Formula & Space group & System & Theory & Remark & Overall reaction energy per atom removed [eV] \\
\hline
(10-14) MgCl2 surface & - & reaction Mg* + 2 Cl* + C2H6(g) → Mg vacancy + MgCl(C2H5)(g) + HCl(g) at a top Mg atom (originally bonded to 5 Cl), 1.56 nm² supercell & ωB97M-V//r²SCAN+rVV10 & r2SCAN+rVV10 missed its lab check on which materials etch & 5.73 \\
α-AlF3(01-12) plus one AlF3 unit & - & reaction Al* + 3 F* + 2 pyridine(g) → AlF3(py)2(g) (py = pyridine) at the added Al atom (originally bonded to 5 F), 1.92 nm² supercell & HSE06-D3(BJ)//r²SCAN+rVV10 & not checked against measurements & 0.46 \\
(0001) LaF3 surface & - & reaction La* + 3 F* + 2 HI(g) → La vacancy + LaFI2(g) + 2 HF(g) at a top La atom (originally bonded to 9 F), 1.33 nm² supercell & ωB97M-V//r²SCAN+rVV10 & r2SCAN+rVV10 missed its lab check on which materials etch & 6.56 \\
fluorinated α-Al2O3(0001), with 15.3 F per nm² & - & reaction Al* + 3 F* + 3 Zn(C2H5)2(g) → Al vacancy + Al(C2H5)3(g) + 3 ZnF(C2H5)(g) at a top Al atom (originally bonded to 3 O and 3 F), 1.37 nm² cell & RPBE//r²SCAN+rVV10 & r2SCAN+rVV10 missed its lab check on which materials etch & 4.59 \\
bulk HfF4 & C2/c & etch reaction HfF4(s) + CH3COOH(g) → HfF3(CH3COO)(g) + HF(g) & RPBE//r²SCAN+rVV10 & only r2SCAN+rVV10 has a lab check's verdict & 0.78 \\
(100) face of β-ZrF4 & - & reaction Zr* + 4 F* + PMe3(g) → Zr vacancy + ZrF4(PMe3)(g) at a top Zr atom (originally bonded to 6 F), 1.54 nm² supercell & ωB97M-V//r²SCAN+rVV10 & not checked against measurements & 2.63 \\
β-ZrF4(100) with one added ZrF4 unit & - & reaction Zr* + 4 F* + 2 Hacac(g) → ZrF2(acac)2(g) + 2 HF(g) at the added Zr atom (originally bonded to 6 F), 1.54 nm² cell & RPBE//r²SCAN+rVV10 & r2SCAN+rVV10 missed its lab check on which materials etch & 0.10 \\
ZnO(10-10) (wurtzite, P6_3mc, bare surface) & - & reaction Zn* + 2 HCl(g) + 2 PMe3(g) → Zn vacancy holding 2 H + ZnCl2(PMe3)2(g) at a top Zn atom (originally bonded to 3 O), 1.34 nm² supercell & ωB97M-V//r²SCAN+rVV10 & not checked against measurements & -3.24 \\